Formula, System, Method, Remark, Result
Rh(100): CHCCCH* → 2 CHC*, -, optB88-vdW//rev-vdW-DF2, the same calculation in rev-vdW-DF2 missed its lab check, "intrinsic activation energy of the surface step, from the adsorbed reactant 1.31 eV; TS energy vs. gas-phase reactant -3.44 eV"
GaAs, "Zr incorporated on the Ga sublattice, lowest-energy structure taken separately for each charge", HSE06 hybrid DFT, -, "formation energy change ΔE_form at the VBM for defect charge +1 and a -1.5% hydrostatic change in cell volume 98 meV; formation energy change ΔE_form at the VBM for defect charge +1 and a +1.5% hydrostatic change in cell volume -94 meV; E_f(ε) − E_f(0) for charge state q = +1 with E_F at the VBM, biaxial strain ε = -2% in the (001) plane, most favorable orientation 215 meV; E_f(ε) − E_f(0) for charge state q = +1 with E_F at the VBM, biaxial strain ε = +2% in the (001) plane, most favorable orientation -18 meV; formation enthalpy change of the defect in charge state +1 with uniaxial loading along [110] to -1% strain, preferred orientation, Fermi energy at the valence-band edge 92 meV; formation enthalpy change of the defect in charge state +1 with uniaxial loading along [110] to +1% strain, preferred orientation, Fermi energy at the valence-band edge -5 meV"